Computed values

## silver bismuth disulfide (#227), (100) slab
the study of adsorption in HSE06 (starting from r2SCAN+rVV10's structures) results
HSE06 ΔE_ads(O): 1.98 eV
HSE06 ΔE_ads(S): 0.79 eV
oxygen adsorption energy minus sulfur adsorption energy with the HSE06 hybrid functional: 1.19 eV

## Ba2Sr4C9 (C2/m), (001) surface
the study of adsorption in HSE06 (starting from r2SCAN's structures) results
HSE06 ΔE_ads(O): 0.20 eV
HSE06 ΔE_ads(S): -1.63 eV
oxygen adsorption energy minus sulfur adsorption energy with the HSE06 hybrid functional: 1.82 eV